Calculated properties

formula  case  method  remark  result
low-density amorphous SiO2  reaction Si-O + H2O → Si-OH + H-O of one molecule with one Si-O bond, at one 1.63 Å bond picked as typical, with the attacked Si bonded to 4 O, and the leaving O to 2 Si at an angle of 127° to the bond, with the molecule beside it, before it reacts  r²SCAN+rVV10  the glass is a bond-switching model  net charge on the attacked Si by Bader partitioning 3.26 e; partial charge (Bader) on the leaving O -1.62 e; Bader charge of the oxygen from the molecule -1.23 e; net atomic charge of the transferred H from Bader analysis 0.61 e
amorphous Si2N2O  reaction Si-N + H2O → Si-OH + H-N of one molecule with one Si-N bond, at one 1.75 Å bond picked as typical, with the attacked Si bonded to 4 N, and the leaving N to 3 Si at angles of 90° and 151° to the bond, at the transition state  r²SCAN+rVV10  a learned potential made the glass  net charge on the attacked Si by Bader partitioning 3.14 e; partial charge (Bader) on the leaving N -2.25 e; Bader charge of the oxygen from the molecule -1.44 e; net atomic charge of the transferred H from Bader analysis 0.66 e
a-HfSiO4  reaction Si-O + H2O → Si-OH + H-O of one molecule with one Si-O bond, at one 1.65 Å bond picked for a low transition state, with the attacked Si bonded to 4 O, and the leaving O to 1 Si and 2 Hf at angles of 102° and 127° to the bond, with the molecule beside it, before it reacts  r²SCAN+rVV10  a learned potential made the glass; other bonds change too  net charge on the attacked Si by Bader partitioning 3.24 e; partial charge (Bader) on the leaving O -1.51 e; Bader charge of the oxygen from the molecule -1.32 e; net atomic charge of the transferred H from Bader analysis 0.68 e
a-SiOCN (11 at.% H, Si40O40N18C10H14 supercell)  reaction Si-O + HF → Si-F + H-O of one molecule with one Si-O bond, at one 1.64 Å bond picked for a low product, with the attacked Si bonded to 3 O and 1 C, and the leaving O to 2 Si at an angle of 144° to the bond, at the transition state  r²SCAN+rVV10  the glass is a bond-switching model  net charge on the attacked Si by Bader partitioning 3.07 e; partial charge (Bader) on the leaving O -1.54 e; Bader charge of the fluorine from the molecule -0.81 e; net atomic charge of the transferred H from Bader analysis 0.66 e
hydrogenated amorphous silicon carbonitride (SiCN:H) with 39% H (modelled as Si36N22C28H54)  reaction Si-H + NH3 → Si-NH2 + H2 of one molecule with one Si-H bond, at one 1.5 Å bond picked for a low transition state, with the attacked Si bonded to 2 H, 1 N and 1 C, and the leaving H to 1 Si, in the product  r²SCAN+rVV10  the glass is a bond-switching model  net charge on the attacked Si by Bader partitioning 2.91 e; Bader charge of the nitrogen from the molecule -1.58 e
a-SiN:H ([H] = 20 at.%, cell composition Si44N62H26)  reaction Si-N + H2 → Si-H + H-N of one molecule with one Si-N bond, at one 1.8 Å bond picked as typical, with the attacked Si bonded to 4 N, and the leaving N to 3 Si at angles of 113° and 140° to the bond, before the molecule comes  r²SCAN+rVV10  the glass is a bond-switching model  net charge on the attacked Si by Bader partitioning 3.08 e; partial charge (Bader) on the leaving N -2.30 e
amorphous SiO2 with one OH group to six Si (modelled as Si36O75H6)  reaction Si-O + H2 → Si-H + H-O of one molecule with one Si-O bond, at one 1.62 Å bond picked as typical, with the attacked Si bonded to 4 O, and the leaving O to 2 Si at an angle of 131° to the bond, with the molecule beside it, before it reacts  r²SCAN+rVV10  the glass is a bond-switching model  net charge on the attacked Si by Bader partitioning 3.27 e; partial charge (Bader) on the leaving O -1.63 e; net atomic charge of the molecule's attacking H from Bader analysis 0.01 e; net atomic charge of the transferred H from Bader analysis -0.01 e
a-SiCN:H with 21 at.% H (modeled as Si46N32C26H28)  reaction Si-N + NH3 → Si-NH2 + H-N of one molecule with one Si-N bond, at one 1.79 Å bond picked for a low transition state and for a low product, with the attacked Si bonded to 1 H and 3 N, and the leaving N to 3 Si at angles of 89° and 120° to the bond, with the molecule beside it, before it reacts  r²SCAN+rVV10  the glass is a bond-switching model  net charge on the attacked Si by Bader partitioning 3.01 e; partial charge (Bader) on the leaving N -2.26 e; Bader charge of the nitrogen from the molecule -1.40 e; net atomic charge of the transferred H from Bader analysis 0.50 e
organosilicate glass (SiCOH) with two methyl groups to three Si (modelled as Si27C18O45H54)  reaction Si-CH3 + CH3OH → Si-OCH3 + CH4 of one molecule with one Si-CH3 bond, at one 1.83 Å bond picked for a low transition state, with the attacked Si bonded to 3 O and 1 C, and the leaving C to 3 H and 1 Si at angles of 111°, 111° and 111° to the bond, at the transition state  r²SCAN+rVV10  the glass is a bond-switching model  net charge on the attacked Si by Bader partitioning 3.20 e; partial charge (Bader) on the leaving C -0.61 e; Bader charge of the oxygen from the molecule -1.31 e; net atomic charge of the transferred H from Bader analysis 0.54 e
phosphosilicate glass with one P to eight Si (modelled as Si32P4O74)  reaction Si-O + HBr → Si-Br + H-O of one molecule with one Si-O bond, at one 1.62 Å bond picked as typical, with the attacked Si bonded to 4 O, and the leaving O to 2 Si at an angle of 148° to the bond, with the molecule beside it, before it reacts  r²SCAN+rVV10  the glass is a bond-switching model  net charge on the attacked Si by Bader partitioning 3.28 e; partial charge (Bader) on the leaving O -1.64 e; Bader charge of the bromine from the molecule -0.11 e; net atomic charge of the transferred H from Bader analysis 0.16 e
amorphous Hf2Si2O5N2  reaction Si-N + H2O → Si-OH + H-N of one molecule with one Si-N bond, at one 1.69 Å bond picked as typical, with the attacked Si bonded to 2 O and 2 N, and the leaving N to 3 Si at angles of 120° and 151° to the bond, at the transition state  r²SCAN+rVV10  a learned potential made the glass; other bonds change too; the attacked bond doesn't fully break  net charge on the attacked Si by Bader partitioning 3.16 e; partial charge (Bader) on the leaving N -2.17 e; Bader charge of the oxygen from the molecule -1.40 e; net atomic charge of the transferred H from Bader analysis 0.53 e
Si-rich hydrogenated amorphous silicon nitride (a-SiN:H, 13 at.% H, Si52N56H16 supercell)  reaction Si-N + HF → Si-F + H-N of one molecule with one Si-N bond, at one 1.75 Å bond picked for a low transition state, with the attacked Si bonded to 3 N and 1 Si, and the leaving N to 3 Si at angles of 113° and 116° to the bond, with the molecule beside it, before it reacts  r²SCAN+rVV10  the glass is a bond-switching model  net charge on the attacked Si by Bader partitioning 2.29 e; partial charge (Bader) on the leaving N -2.31 e; Bader charge of the fluorine from the molecule -0.81 e; net atomic charge of the transferred H from Bader analysis 0.72 e